Q: What does transition-state theory on rev-vdW-DF2//r2SCAN+rVV10 (no better than guessing on published processes) give for the initial uptake of GeH4 with no inhibitor on Si(100)-(2×1) with Cl-Si-Si-Cl dimers versus OH-terminated amorphous SiO₂ (4.1 groups/nm²) (precursor pressure of 10 Pa) (remark: this method missed its lab check on sticking probabilities; first steps on ideal surfaces, not a film's selectivity; one patch of a glass that a learned potential made; the limits are for a further step that takes 1 s or no time; the reference surface relaxed to a lower form; the slab has a lower form; this approach missed its lab check on selectivity; uptake on Cl-terminated Si is rough)?
A: The lower bound on log10 of the uptake rate on chlorine-terminated silicon relative to SiO₂ at 400 °C is -6.4, the lower bound on log10 of the uptake rate on chlorine-terminated silicon relative to SiO₂ at 500 °C is -7.2, the lower bound on log10 of the uptake rate on chlorine-terminated silicon relative to SiO₂ at 600 °C is -7.8, the upper-bound log10 relative uptake rate on Cl-passivated Si with respect to SiO₂ at 400 °C is -0.4, the upper-bound log10 relative uptake rate on Cl-passivated Si with respect to SiO₂ at 500 °C is -0.2 and the upper-bound log10 relative uptake rate on Cl-passivated Si with respect to SiO₂ at 600 °C is -0.1.